## Ga2Te5 (I4/m), (101) surface, 15.4 Å film
rSCAN results
conduction band minimum below the vacuum level: 4.32 eV

## Ga2SSe2 (No. 9), neutral vacancy on the Se sublattice (site 1 of 2), 30-atom supercell, referenced to the pure elements
OFR2 results
remark: doubtful: it includes the strain energy of another functional's geometry
E_form: 2.79 eV

## chalcopyrite zinc silicon diphosphide (No. 122), Pt substitutional on Zn, with 25% platinum
HSE06 results
remark: doubtful
net spin magnetisation per cell: 0.000 μ_B

## Mg2SnZnO4 (No. 6)
r2SCAN results
lattice parameter a: 5.464 Å
unit-cell edge length b: 3.332 Å
cell parameter along the c axis: 5.924 Å

## AuGeAs2 (No. 122), neutral vacancy on the Ge sublattice, 32-atom supercell
BLYP results
density of states within about 0.4 eV of the Fermi energy: 0.490 states/eV per atom

## ScPd2In7(100) surface (No. 139), 4.5 Å thin film
r2SCAN results
density of states within about 0.2 eV of the Fermi energy: 0.638 states/eV per atom

## NiPd7Cu2Ag2 (P1)
PBEsol results
calculated VBM–CBM gap: 0.00 eV

## CdHg2S3(100) surface (No. 119), 6.2 Å thin film
HISS+SOC results
calculated minimum direct band gap: 2.294 eV

## Sr2Pd2Bi3, (100) film, about 11 Å thick (on the ordered crystal's own axes), with P for the outermost Bi
PBEsol results
mean NN distance: 2.757 Å
thickness t measured between outermost atomic centres: 8.047 Å
nearest-neighbour separation between a substitutional atom and the host film: 2.387 Å

## Ba2SiSe4 (No. 11), Rb substitutional on Ba (11-fold site), with 25% rubidium
HSE06 results
calculated max. energy gap near E_F: 2.115 eV
calculated E_LUMO − E_HOMO: 0.000 eV

## CaY2Cu (No. 123)
PET-OMAD-S (machine-learned potential) results
bulk elastic modulus: 39 GPa

## MnPt5Ni6(010) surface (No. 65), 16.8 Å thin film
r2SCAN results
calculated VBM–CBM gap: 0.00 eV